First-principles data

PET-MAD-S 1.6 (machine-learned potential) gives the (100) surface plane of tetragonal HfCu2Si2 in I4/mmm, tetragonal (7.4 Å thick film) a surface energy of 1.92 J/m2. HSEsol+SOC predicts that the (001) surface plane of tetragonal Ti4MoC4 in I4/m, tetragonal (4.3 Å thick film) (remark: doubtful: it includes the strain energy of another functional's geometry) has a surface energy of 2.02 J/m2.